Simulation summary

r2SCAN gives MnFeB<sub>3</sub> (Cmcm) (face: (0 1 0)) a (010) surface energy (lowest-energy termination) of 2.11 J/m² and an electron work function ϕ of the (010) facet in its energetically favoured termination of 4.05 eV. r2SCAN predicts that Hf<sub>3</sub>AlN (Cmcm) (face: (0 1 0)) has a (010) surface energy (lowest-energy termination) of 2.23 J/m². r2SCAN gives Lu<sub>2</sub>NiIn<sub>2</sub>Sn<sub>4</sub> (Cmmm) (face: (0 1 0)) a (010) surface energy (lowest-energy termination) of 0.59 J/m². r2SCAN predicts that La4AsTe3 (Cmmm) (face: (0 1 0)) has a (010) surface energy (lowest-energy termination) of 0.37 J/m² and an electron work function ϕ of the (010) facet in its energetically favoured termination of 2.81 eV. r2SCAN predicts that C49 titanium disilicide (face: (0 1 0)) has a (010) surface energy (lowest-energy termination) of 1.80 J/m² and an electron work function ϕ of the (010) facet in its energetically favoured termination of 4.18 eV. vdW-DF3-opt2 predicts that YAlC (Cmcm) (face: (0 1 0)) has a (010) surface energy (lowest-energy termination) of 0.88 J/m² and an electron work function ϕ of the (010) facet in its energetically favoured termination of 3.08 eV. r2SCAN predicts that Sc<sub>2</sub>ZnN (Cmcm) (face: (0 1 0)) has a (010) surface energy (lowest-energy termination) of 1.60 J/m² and an electron work function ϕ of the (010) facet in its energetically favoured termination of 3.08 eV. r2SCAN gives Mn2YGeC (Cmcm, No. 63) (face: (0 1 0)) a (010) surface energy (lowest-energy termination) of 1.73 J/m².